DFT results

According to rev-vdW-DF2, solid C16H41N3Si3 (SMILES CC(C)N=C(N(C(C)C)[Si](C)(C)C)N([Si](C)(C)C)[Si](C)(C)C) (molecular crystal, space group P-1, 2 formula units per primitive cell) has a d_avg(Si–N) of 1.782 Å, a d_avg(Si–C) of 1.883 Å, a minimum intermolecular H–H distance of 2.20 Å, a shortest intermolecular d(C···H) of 2.90 Å and a minimum intermolecular C–C distance of 3.69 Å.

According to HISS, a substitutional gold impurity at the silicon site in 4H-SiC (on the hexagonal site of Si, net spin 1 μB at charge -2 and 0 μB at charge -3) (remark: such values missed their lab check) has a relaxation energy in charge state -2, from the equilibrium geometry of charge state -3 of 0.28 eV, a Huang–Rhys factor S for relaxation in charge state -2 from the geometry of charge state -3 of 4.6, a ħω_eff, charge state q = -2, along the -2/-3 configuration coordinate of 50 meV, a relaxation energy in charge state -3, from the equilibrium geometry of charge state -2 of 0.28 eV, a Huang–Rhys factor S for relaxation in charge state -3 from the geometry of charge state -2 of 4.5 and a ħω_eff, charge state q = -3, along the -2/-3 configuration coordinate of 52 meV.

At the ωB97M-V//ωB97X-D3(BJ) level, the gas-phase dissociative ionization e⁻ + HCOCl → CHCl + O⁺ + 2 e⁻ (remark: not checked against measurements; a ground state's spin is unsure) shows a thermochemical onset at 0 K of 21.52 eV.

At the B2GP-PLYP-D3(BJ)//ωB97X-D3(BJ) level, the gas-phase dissociative electron attachment e⁻ + SnFBr → SnBr + F⁻ (remark: not checked against measurements) shows a thermochemical onset at 0 K of 1.66 eV.

According to transition-state theory on HSE06-D3(BJ)//r2SCAN+rVV10, tricarbonyl(trimethylenemethane)ruthenium adsorbed on a full inhibitor layer of butanethiol (bound by BuSH + OH* → C4H9S* + H2O; 2.7 per nm²), less one molecule per cell, on a-TiO2 with a surface OH coverage of 4.1 per nm² (1.46 nm² cell) (remark: not checked against measurements; one patch of a glass that a learned potential made; with estimated vibrations) has an activation energy for molecular desorption from the Arrhenius equation at 250 °C of 0.58 eV, a log10 of the molecular desorption rate constant in s⁻¹ at 150 °C of 10.7, a log10 of the molecular desorption rate constant in s⁻¹ at 250 °C of 12.0 and a log10 of the molecular desorption rate constant in s⁻¹ at 350 °C of 12.9.

At the r2SCAN with semicore states level, an O atom (bonded to 3 Ga at 1.86 to 1.90 Å) in amorphous In-Ga oxide (In:Ga = 1:5) (defect-free, quenched sample 2) (remark: such values missed their lab check; a learned potential made the glass) shows a ¹⁷O C_Q of 4.76 MHz.

According to HSE06 on r2SCAN+rVV10 geometries, Al0.75Sc0.25N:Y (8.33 cat%), layered hexagonal structure with the layers fixed flat (clamped to the wurtzite phase's (0001) plane at +2% biaxial strain, one quasi-random Al32Sc12Y4N48 cell) (remark: not checked against measurements) has a top of the valence band relative to that in the wurtzite film after aligning at the anion sites of 1.07 eV and a conduction band minimum relative to that of the wurtzite film, aligned at the anions of -0.48 eV.

According to DFT-r2SCAN, an In atom (bonded to 5 O at 2.06 to 2.27 Å) in a-InGaO (In:Ga = 1:1) (defect-free, quenched sample 4) (remark: such values missed their lab check, which had only other elements; a learned potential made the glass; the sign means little, as η is near 1) has a C_Q(¹¹⁵In) of 135 MHz and an EFG tensor asymmetry of 0.95.

According to DFT-r2SCAN, an O vacancy holding one H in amorphous In-Ga-Zn oxide (In:Ga:Zn = 2:1:2) (remark: a learned potential made the glass; not checked against measurements; in r2SCAN it would probably ionise first at some sites) has a σ(Em,min) over sites, metal-bound H → OH, q = +1 of 0.26 eV.

According to scalar-relativistic r2SCAN, an isolated Ne⁰–Ge⁰ atom pair (lowest electronic state found) has an E(HOMO) at a distance of 1 Å of -4.00 eV, an E(HOMO) at a distance of 1.1 Å of -3.96 eV, an E(HOMO) at a distance of 1.2 Å of -3.97 eV, an E(HOMO) at a distance of 1.3 Å of -4.01 eV, an E(HOMO) at a distance of 1.4 Å of -4.06 eV and an E(HOMO) at a distance of 1.5 Å of -4.11 eV.

According to r2SCAN+rVV10//rev-vdW-DF2, an adlayer of atomic I on Si-terminated C54-TiSi2(111) (1.36 nm² cell) (remark: not checked against measurements) has a ΔEf per adsorbate at 0.7 nm^-2 vs. I2(g), mean of -1.41 eV, a ΔEf per adsorbate at 2.2 nm^-2 vs. I2(g), mean of -1.39 eV, a ΔEf per adsorbate at 3.7 nm^-2 vs. I2(g), mean of -1.43 eV, a ΔEf per adsorbate at 4.4 nm^-2 vs. I2(g), mean of -1.43 eV, a ΔEf per adsorbate at 5.1 nm^-2 vs. I2(g), mean of -1.34 eV and a ΔEf per adsorbate at 5.9 nm^-2 vs. I2(g), mean of -1.30 eV.

At the transition-state theory on r2SCAN+rVV10 level, the reaction H2 → H* + H* on clean Ru(0001) (1.01 nm² cell, gas at 10 Pa) (remark: this method missed its lab check on barriers; assumes that the H is carried off; the adsorbed molecule has a nearly broken bond) shows a common logarithm of the net per-site reaction rate in s⁻¹ at 150 °C, competition from other reactions ignored of 5.3, a common logarithm of the net per-site reaction rate in s⁻¹ at 250 °C, competition from other reactions ignored of 5.2, a common logarithm of the net per-site reaction rate in s⁻¹ at 350 °C, competition from other reactions ignored of 5.2 and a common logarithm of the net per-site reaction rate in s⁻¹ at 450 °C, competition from other reactions ignored of 5.1.

According to DFT-r2SCAN, the recoil ejection of Cu from the surface of clean Cu(110) (kick along the outward normal to the Cu atom, which has 11 Cu-Cu bonds to the surface and lies 1.14 Å below the highest atom, 0.72 nm² cell at 0 K) has a mean length of its Cu-Cu bonds to the surface (before the kick) of 2.52 Å, a Bader charge on the kicked Cu atom before the kick of -0.01 e and an average QTAIM charge of the Cu atoms directly bonded to it before the impulse of 0.00 e.

According to PBE0-D3(BJ)//ωB97X-D3(BJ), the gas-phase ion-pair formation e⁻ + 1-C4F8 → CF3CF2CFCF⁺ (rearranged) + F⁻ + e⁻ (parent molecule: octafluoro-1-butene) (remark: not checked against measurements) has a thermochemical onset at 0 K of 9.51 eV.

According to r2SCAN + Boltzmann transport with a constant mean free path, 211 MAX phase AlNb2C (r2SCAN structure) (remark: this method missed its lab check; so anisotropic that a polycrystal's value can lie far from the mean) has an ordinary Hall effect (OHE) coefficient in a weak a-axis magnetic field at 295 K (negative for electrons) of -3.17 ×10⁻¹⁰ m³/C, a weak-field ordinary Hall constant at 295 K for a c-axis field (positive if hole-like) of -1.30 ×10⁻¹⁰ m³/C and a 295 K ordinary Hall coeff. (low field, avg. over directions, − for electrons, + for holes) of -2.55 ×10⁻¹⁰ m³/C.

At the DFT-PBEsol level, the band of the Si-N stretch of N bonded to two C, Hf and Si (mixed with the skeletal bend at N bonded to two C, Hf and Si; symmetric Si-C stretch of CH3 bonded to Si; one mode per cell) at the reacting site after the step O-H* + SiMe2(NMe2)2 → O-SiMe2(NMe2)* + HNMe2 on hydroxylated m-HfO2(-111) surface (OH coverage: 2.3 nm⁻² terminal, 2.3 nm⁻² bridging) (1.3 nm² cell) (remark: not checked against measurements; the product may have lower forms) shows an IIR per cell (E ⊥ surface) of 12 km/mol.